{"compound": "Cu15AgAl4", "space_group": "P4/mmm, #123", "system": "(1 1 3)-oriented surface", "method": "r2SCAN", "surface energy [J/m2]": 1.60}
{"compound": "Zr2Pt", "space_group": "I4/mcm, #140", "system": "(1 0 1)-oriented surface", "method": "r2SCAN", "surface energy [J/m2]": 1.84}
{"compound": "Sc2Nb3Si3", "space_group": "Amm2, #38", "system": "(1 0 1)-oriented surface", "method": "r2SCAN+rVV10", "surface energy [J/m2]": 2.24}
{"compound": "tetragonal TmAgTe2", "system": "(1 0 1)-oriented surface", "method": "r2SCAN+rVV10", "surface energy [J/m2]": 0.65}